Simulation summary

DFT-r2SCAN run on Zn2Hg2SeTe3 [P3m1, No. 156], -2.4% biaxial strain in the (10-10) plane, other dimensions held finished: theoretical Eg = 0.00 eV
HISS run on copper indium gallium sulfide Cu2InGaS4 [I-4, No. 82] finished: theoretical Eg = 2.21 eV
GLLB-SC run on Ga2SiTe [I-42d, No. 122] finished: theoretical Eg = 1.44 eV
DFT-r2SCAN run on lutetium cobalt hydride LuCoH6 [R-3m, No. 166] finished: theoretical Eg = 1.59 eV